In experiments on bulk Ga0.5In0.5As (alloy, F-43m), the band gap is 0.81 eV. HSE predicts that the (11-20) surface of InGaAs2 (P3m1) (8.4 Å film) has a calculated direct band gap of 1.749 eV.